formula & space group & method & result \\
\hline
Ce1 Ge1 Mn1 & P4/nmm & DFT-r2SCAN & 4s orbital population per Ge atom (occupied states) 1.4; barycentre of the filled part of the Ge 4s band referenced to the Fermi energy -8.93 eV; 4p orbital population per Ge atom (occupied states) 3.3; barycentre of the filled part of the Ge 4p band referenced to the Fermi energy -2.67 eV \\
C6 Co1 Er1 N6 & P6$_{3}$/mmc & DFT-r2SCAN & 2p orbital population per N atom (occupied states) 3.6; barycentre of the filled part of the N 2p band referenced to the valence band edge E$_{v}$ -2.32 eV \\
Br8 In1 Mn2 Tl1 & C2/m & r2SCAN+U+rVV10 & electron effective mass m$_{e}$* along the b direction 1.1 m_e; electron effective mass m$_{e}$* along the a direction 2.6 m_e \\
Co4 Sc3 Zr1 & P4/mmm & DFT-r2SCAN & logarithmic derivative of the magnetic moment with respect to volume 1.87; bulk modulus (K) 111 GPa \\